Crystal & Space group & System & Theory & Remark & Result \\
\hline
α-cristobalite SiO2(101) with OSiMe3 and OH coverages of 2.4 and 2.4 nm⁻² & - & F atom (in C4F6; bonded to C; F-C 1.38 Å; one of 3 alike) of reacted hexafluorobutadiene (turned into C5H3F6 (with CH3 from the slab, on Si)), 0.61 nm⁻² coverage & PBEsol ΔSCF on r2SCAN+rVV10 geometries & not checked against measurements; one of several forms of this termination; other products may be lower & core-level F 1s binding-energy shift relative to F bonded to C in gaseous C4F6, a mean over 6 such atoms -2.78 eV \\
bare monoclinic HfO2(001) & - & F atom (in C5HF6O2; bonded to C; F-C 1.32 Å; one of 2 alike) of reacted hexafluoroacetylacetone (enol) (split into C5HF6O2 (on Hf and O) and H (on O)), coverage 0.95 per nm² & PBEsol ΔSCF on r2SCAN+rVV10 geometries & not checked against measurements; the surface is metastable, as it has a lower form; other products may be lower & core-level F 1s binding-energy shift (relative to F bonded to C in gaseous Hhfac, F-C 1.35 Å) -0.98 eV \\
bare In0.5Ga0.5As(110) & - & F atom (in F3S, which has no bond to the surface; bonded to S; F-S 1.58 Å) of reacted SF6 (split into F3S (with no bond to the surface), F (on In), F (on As) and F (on Ga)), coverage 0.69 per nm² & PBEsol ΔSCF on r2SCAN+rVV10 geometries & not checked against measurements; the alloy is an ordered stand-in; other products may be lower; less sure, as electrons probably drifted into a level that the hole pulls down & F 1s BE shift (reference: F attached to S in SF6 vapor) -2.21 eV \\
TiN(111) with a complete NH monolayer at the would-be N positions & - & F atom (in F4S, which has no bond to the surface; bonded to S; one of 2 alike) of reacted SF6 (split into F4S (with no bond to the surface) and 2 × F (on Ti)), 1.08 nm⁻² coverage & r2SCAN ΔSCF on r2SCAN+rVV10 geometries & not checked against measurements; an idealized termination; other products may be lower; a charge-transfer final state, so the main line may lie higher & F 1s BE shift (after adding the work function of the surface without adsorbates, reference: F attached to S in SF6 vapor) -4.80 eV; electronic relaxation part of the work-function-corrected fluorine 1s XPS shift vs. F attached to S in SF6 vapour (Φ of the adsorbate-free surface added) -3.12 eV \\
gallium(III) nitride (GaN) & - & Sc–F defect pair (Sc_{Ga}–F_{i}), charge -1, atom: F with 1 Sc at 1.97 Å, 2 Ga at 2.01 Å and 6 N at 2.32 to 2.47 Å, part of the defect & PBEsol ΔSCF on r2SCAN geometries & such values missed their lab check, which had only other elements & F 1s core-level binding energy shift relative to substitutional F on the N site in charge state +2 -3.13 eV \\
CaF2 & Fm-3m & Y on Ca's site next to interstitial F, charge 0, atom: F with 3 Ca at 2.26 to 2.41 Å, 1 Y at 2.28 Å and 1 F at 2.41 Å, 2.3 Å from the defect & r2SCAN ΔSCF & such values missed their lab check, which had only other elements & F 1s XPS chemical shift relative to the defect-free host 0.36 eV; F 1s initial-state CLS vs. defect-free bulk 0.41 eV; core-hole screening component of the fluorine 1s XPS chemical shift vs. the defect-free crystal -0.05 eV \\
adsorbate-free Pt(111) & - & F atom (in F5W; bonded to W; F-W 1.87 Å) of the adsorbed product of the step WF6 → WF5* + F*, 0.94 nm⁻² coverage & r2SCAN ΔSCF on r2SCAN+rVV10 geometries & not checked against measurements; the program warned about the relaxation's electronic state; the product may have lower forms; a charge-transfer final state, so the main line may lie higher & F 1s BE shift (after adding the work function of the surface without adsorbates, reference: F attached to W in WF6 vapor) -4.09 eV; electronic relaxation part of the work-function-corrected fluorine 1s XPS shift vs. F attached to W in WF6 vapour (Φ of the adsorbate-free surface added) -2.67 eV \\
adsorbate-free Cu(111) & - & F atom (bonded to Ta; F-Ta 1.84 Å) of intact adsorbed TaF5, 1.14 nm⁻² coverage & RPBE ΔSCF on r2SCAN+rVV10 geometries & not checked against measurements; a charge-transfer final state, so the main line may lie higher & ΔEB(F 1s) + Φ(adsorbate-free surface), relative to the average over 5 F bonded to Ta in gaseous TaF5 -2.66 eV \\
Ru(0001), with a quarter layer of O in hcp hollows (2×2) & - & F atom (in C4F5; bonded to C; F-C 1.39 Å; one of 3 alike) of reacted hexafluorobutadiene (split into F (on Ru) and C4F5 (on O and Ru)), coverage 0.99 per nm² & RPBE ΔSCF on r2SCAN+rVV10 geometries & not checked against measurements; other products may be lower & core-level F 1s binding-energy shift (relative to F bonded to C in gaseous C4F6, a weighted mean over 6 such atoms, after adding the adsorbate-free surface's work function) -3.61 eV \\
hydroxylated (111) surface of bixbyite-type In2O3 with a bridging OH coverage of 3.4 nm⁻² & - & F atom (in F5Mo; bonded to Mo; accepting an H bond from O; one of 4 alike) of reacted MoF6 (split into F5MoO (with O from the slab, on In) and F (on In)), 0.56 nm⁻² coverage & r2SCAN ΔSCF on r2SCAN+rVV10 geometries & not checked against measurements; other products may be lower; less sure, as electrons probably drifted into a level that the hole pulls down & F 1s BE shift (reference: F attached to Mo in MoF6 vapor) -3.34 eV; final-state relaxation contribution to the F 1s chemical shift from fluorine bonded to molybdenum in the free MoF6 molecule -1.34 eV \\
Si0.5Ge0.5(100)-p(2×2) (clean, asymmetric-dimer model) & - & F atom (bonded to Si of the surface) of reacted SiF4 (split into F3Si (on Ge) and F (on Si)), 0.82 nm⁻² coverage & PBEsol ΔSCF on r2SCAN+rVV10 geometries & not checked against measurements; one random arrangement of the alloy; other products may be lower & F 1s BE shift (reference: F attached to Si in SiF4 vapor) -4.22 eV \\
adsorbate-free Co(0001) & - & F atom (bonded to 3 Co of the surface) of adsorbed atomic F, 1.19 nm⁻² coverage & PBEsol ΔSCF on r2SCAN+rVV10 geometries & not checked against measurements & F 1s BE shift (after adding the work function of the surface without adsorbates, reference: F attached to H in HF vapor) -5.34 eV \\
clean β-Ga2O3(010) slab & - & F atom (bonded to 2 Ga of the surface) of reacted MoF6 (split into F4Mo (on Ga and O) and 2 × F (on Ga)), 0.73 nm⁻² coverage & HSE06 ΔSCF on r2SCAN+rVV10 geometries & not checked against measurements; the surface is metastable, as it has a lower form; other products may be lower & F 1s BE shift (reference: F attached to Mo in MoF6 vapor) -2.02 eV \\
clean a-Al2O3 slab & - & F atom (bonded to Al of the surface) of reacted WF6 (split into F5W (on Al and O) and F (on Al)), 0.90 nm⁻² coverage & r2SCAN ΔSCF on r2SCAN+rVV10 geometries & not checked against measurements; one small patch, and a learned potential made the glass; other products may be lower & F 1s BE shift (reference: F attached to W in WF6 vapor) -2.85 eV; F 1s BE shift, initial-state part (reference: F bonded to W in gas-phase WF6) -2.47 eV; final-state relaxation contribution to the F 1s chemical shift from fluorine bonded to tungsten in the free WF6 molecule -0.38 eV \\
ZrSiO4 & I41/amd & F on O's site next to a vacancy of O, charge +3, atom: F with 2 Zr at 2.11 to 2.22 Å and 2 O at 2.43 to 2.54 Å, part of the defect & r2SCAN ΔSCF & such values missed their lab check, which had only other elements & F 1s core-level binding energy shift relative to substitutional F on the O site in charge state +1 -2.71 eV; initial-state contribution to the F 1s core-level shift relative to substitutional F on the O site in charge state +1 -2.25 eV; core-hole screening contribution to the F 1s binding-energy shift with respect to substitutional F_O with charge +1 -0.46 eV \\